First-principles data

Within transition-state theory on HSE06-D3(BJ)//r²SCAN+rVV10, the reaction SiCl2(g) + H* → SiHCl2* (insertion in a surface bond) at a surface Si atom on H-covered Si(001)-2×1, with one C atom just under the site (2.36 nm² cell) (remark: not checked against measurements) is found to have a lg(k/s⁻¹), adsorbed state → TS, at 800 °C of 9.7 and a lg(k/s⁻¹), adsorbed state → TS, at 1000 °C of 10.1. The reaction O-MoCl4* + H2O + H2O → O-MoCl3(OH)* + HCl + H2O (co-reactant's ligand exchange; following O-H* + MoCl5 → O-MoCl4* + HCl; the grafted Mo is bonded to one O of the surface) on α-cristobalite SiO2(101) with 4.9 single silanols per nm² (1.63 nm² cell) was studied in transition-state theory on RPBE//r²SCAN+rVV10 (remark: r2SCAN+rVV10 missed its lab check on barriers; the products lie above the transition state; the saddle may be that of another motion), where its log10 of the rate constant in s⁻¹ from an intermediate at 100 °C equals 4.3, its log10 of the rate constant in s⁻¹ from an intermediate at 200 °C equals 6.5, its log10 of the rate constant in s⁻¹ from an intermediate at 300 °C equals 7.9 and its log10 of the rate constant in s⁻¹ from an intermediate at 400 °C equals 8.9. Within transition-state theory on RPBE//r²SCAN+rVV10, the reaction Cl* + H* → HCl(g) (recombinative desorption) at the two atoms of one dimer (Si-Cl and Ge-H) on otherwise Cl-covered Si(001)-2×1 (2.36 nm² cell) (remark: r2SCAN+rVV10 missed its lab check on barriers; the products lie above the transition state) is found to have a log10[k(400 °C)/s⁻¹] of -0.7, a log10[k(600 °C)/s⁻¹] of 2.5, a log10[k(800 °C)/s⁻¹] of 4.6 and a log10[k(1000 °C)/s⁻¹] of 6.0. Within transition-state theory on rev-vdW-DF2//r²SCAN+rVV10, the reaction Si-H* + GaMe3 → Si-GaMe2* + CH4 (ligand exchange on a hydrogen-ended surface) on Si(100)-(2×1) with H-Si-Si-H surface dimers (in-plane supercell area 1.18 nm²) (remark: not checked against measurements) is found to have a lg(k/s⁻¹), adsorbed state → TS, at 300 °C of 3.5 and a lg(k/s⁻¹), adsorbed state → TS, at 400 °C of 4.8.